Simulation summary

Within r2SCAN+rVV10//rev-vdW-DF2, the surface reaction HCOOH* → HCO* + OH* on the (0001) facet of Ru precovered with 1.9 1,3-CHD nm⁻² (1.59 nm² cell, chd: 1,3-cyclohexadiene) (remark: the same calculation in rev-vdW-DF2 missed its lab check on clean surfaces' barriers; the clean surface's cell may differ in width) is found to have an energy of the transition state less that on the clean surface, both relative to the gas of 0.13 eV.

Within r2SCAN+rVV10//rev-vdW-DF2, the surface reaction RhF6_ads → RhF5_ads + F_ads on Rh(111) with 15.9 × 10¹⁴ cm⁻² of preadsorbed Zn (slab area 1.01 × 10⁻¹⁴ cm² per cell) (remark: the same calculation in rev-vdW-DF2 missed its lab check on clean surfaces' barriers; the slab's lower magnetic state isn't used; it binds differently on the clean surface; further bonds break past the saddle) is found to have an energy of the transition state less that on the clean surface, both relative to the gas of -1.34 eV.

Within RPBE//rev-vdW-DF2, the reaction HCOOH* → CHOH* + O* on Ir(211) precovered with 1.6 (EtCp) per nm² (1.82 nm² cell) (remark: the clean surface's cell may differ in width) is found to have an energy of the transition state less that on the clean surface, both relative to the gas of 0.03 eV.

Within RPBE//rev-vdW-DF2, the reaction MoOCl4* → MoCl4* + O* on Mo(321) precovered with 10.8 NH per nm² (1.11 nm² cell) (remark: the layer rearranges into a higher form than its reference, and a lower one may exist; only an estimate, as no saddle converged; the clean surface's value is doubtful) is found to have an energy of the transition state less that on the clean surface, both relative to the gas of 3.34 eV.

Within optB88-vdW//rev-vdW-DF2, SiH3Cl* → SiH3* + Cl*, Ni/Si-terminated NiSi(111), 0.6 iPr-dad nm⁻² precoverage (1.54 nm² cell, iPr-dad: 1,4-diisopropyl-1,4-diazabutadiene) (remark: the same calculation in rev-vdW-DF2 missed its lab check on clean surfaces' barriers; the clean surface was searched harder than the layer; the saddle is mainly another motion than the bond's breaking; the clean surface's cell may differ in width; further bonds break past the saddle) is found to have an energy of the transition state less that on the clean surface, both relative to the gas of -0.37 eV.

Within RPBE//rev-vdW-DF2, the reaction RhCl(CO)2* + H* → Rh(CO)2* + HCl* on Al/Rh-terminated RhAl(110) precovered with 11.9 H per nm² (1.01 nm² cell) (remark: the clean surface's value is doubtful) is found to have an energy of the transition state less that on the clean surface, both relative to the gas of 0.40 eV.

the splitting of Co(CH2CHCH2)(CO)3* into Co(CO)3* and CH2CHCH2* on the silicon-terminated (111) face of CoSi2 already carrying 6.1 adsorbed cobalt atoms per square nanometer (slab area 1.49 × 10⁻¹⁴ cm² per cell) was studied in r2SCAN+rVV10//rev-vdW-DF2 (remark: the same calculation in rev-vdW-DF2 missed its lab check on clean surfaces' barriers; the barrier may be far too high, as the path may not begin at the reactant's lowest pose; may include the slab's own magnetism; a lower path, on which other bonds change too, may exist; only an estimate, as no saddle converged; it binds differently on the clean surface; the clean surface's value is doubtful), where its energy of the transition state less that on the clean surface, both relative to the gas equals -1.96 eV.